| formula | symmetry | case | functional | remark | result |
|---|---|---|---|---|---|
| FeIrB | - | slab cut parallel to the (100) plane, thickness ≈ 8 Å, indices referred to the ordered cell, Mn substituted for the outermost Fe | DFT-PBEsol | - | net spin moment 0.9 μB/atom |
| Ni2CuAl4 | R3m | (11-20) surface, 4.1 Å film | r²SCAN+rVV10 | - | computed bandgap energy 0.0 eV |
| Ni$_{5}$GeS$_{2}$ | I4/mmm | atomically thin sheet, 2-layer slab | r²SCAN+rVV10 | - | mean nearest-neighbor separation 2.265 Å; thickness excluding van der Waals radii 14.69 Å; average layer-to-layer distance 8.559 Å |
| Na$_{2}$Li$_{2}$HfO$_{4}$ | C2/m | (001) facet, 18.4 Å thick film | DFT-r2SCAN | - | valence band maximum below the vacuum level 4.3 eV |
| TaIr$_{2}$ | Cmmm | (010) facet, 18.0 Å thick film | DFT-r2SCAN | - | surface formation energy 3.2 J m-2 |
| Cr3Si | Pm-3n | Y substituting for Cr, 1 in 24 | vdW-DF-cx | doubtful: it includes the strain energy of another functional's geometry | substitution energy E$_{sub}$ 3.6 eV |
| CaCu3Ge4O12 | Im-3 | - | r²SCAN+rVV10 | - | formation energy per atom -1.7 eV per atom |
| ordered Mg$_{0.4}$Cd$_{0.2}$Zn$_{0.4}$Se | I-4m2 | neutral magnesium-site vacancy, supercell of 30 atoms | DFT-PBEsol | doubtful: the moment doesn't fit the electron count, so bands are partly filled on this k-mesh | net μ$_{spin}$ per cell 1.611 Bohr magnetons; maximum local spin moment 0.196 Bohr magnetons |
| Sc$_{4}$AsTe$_{4}$ | C2/m | (010) facet, 6.0 Å thick film | DFT-r2SCAN | - | mean nearest-neighbor separation 2.740 Å; vertical distance between the film's topmost and bottommost nuclei 4.717 Å; shortest nearest-neighbor distance 2.613 Å |
| In3Ga2AsSb4 | Imm2 | (100) surface, 6.7 Å film | MACE-MPA-0+D3(BJ) (machine-learned potential) | - | surface formation energy 0.6 J m-2 |
| Sr$_{3}$TaTi$_{2}$O$_{9}$ | P-3m1 | neutral strontium-on-titanium antisite defect, supercell of 45 atoms | r²SCAN+SOC | - | DOS near E$_{F}$ (about ±0.4 eV) 0.146 states/eV per atom |
| HfNi$_{2}$Si$_{2}$ | I4/mmm | hafnium-site antimony, 1 in every 5 substituted | SG4 | - | substitution energy E$_{sub}$ 4.1 eV |
| Sr2VInAl2S8 | P-42m | - | DFT-PBEsol | - | v$_{L}$ (polycrystal) 4.344 km s⁻¹; transverse sound velocity v$_{t}$ of the polycrystalline aggregate 2.362 km s⁻¹; θ$_{D}$^el 272.7 K |
| Zr$_{4}$Ag$_{3}$ | I4/mmm | (100) facet, 8.4 Å thick film | DFT (LDA) | - | DOS near E$_{F}$ (about ±0.2 eV) 1.116 states/eV per atom |
| Al$_{3}$PAsSb | P3m1 | neutral arsenic-site vacancy (site 2 of 2), 48-site supercell, all Δμ = 0 relative to the elemental phases | DFT-r2SCAN | doubtful | formation enthalpy 4.2 eV |
| SnHfSi$_{2}$O$_{7}$ | C2 | silicon-site boron, doped with 16.7% boron | r²SCAN0 | - | computed E$_{LUMO}$ − E$_{HOMO}$ 2.618 eV; net μ$_{spin}$ per cell 1 Bohr magnetons; maximum local spin moment 0.238 Bohr magnetons |
| ScNb$_{2}$B$_{6}$ | P6/mmm | - | DFT-HSE06 | - | DOS near E$_{F}$ (about ±0.2 eV) 0.188 states/eV per atom |
| ordered Mg$_{0.75}$Hg$_{0.25}$Te | P-43m | mercury-site indium, 1 in every 4 substituted | DFT-PBEsol | doubtful | net μ$_{spin}$ per cell 0.481 Bohr magnetons; maximum local spin moment 0.090 Bohr magnetons |
| Sr$_{6}$N$_{2}$OF$_{3}$ | C2/m | - | DFT-PBEsol | - | formation energy per atom -2.2 eV per atom |
| Sc$_{3}$ZnAl$_{2}$ | P4/mmm | - | r²SCAN+D3(BJ)-ATM+SOC | - | DOS near E$_{F}$ (about ±0.4 eV) 0.502 states/eV per atom |
| K$_{2}$NiF$_{6}$ | Fm-3m | (110) facet, 8.6 Å thick film | DFT-HSE06 | - | surface formation energy 0.2 J m-2 |
| RbSnCl$_{3}$ | P2$_{1}$/m | (100) facet, 10.9 Å thick film | HISS | - | electron affinity (EA) 2.3 eV |
| HfZrSe3Te | C2/m | neutral Se vacancy (next to 2 Hf and 1 Zr), 36-atom cell | r²SCAN+D3(BJ)-ATM | doubtful: the moment doesn't fit the electron count, so bands are partly filled on this k-mesh | net μ$_{spin}$ per cell 0.506 Bohr magnetons; maximum local spin moment 0.057 Bohr magnetons |
| HfTiMoSi$_{6}$ | P2 | hafnium-site zirconium, 1 in every 4 substituted | DFT-HSE06 | - | DOS near E$_{F}$ (about ±0.4 eV) 0.221 states/eV per atom |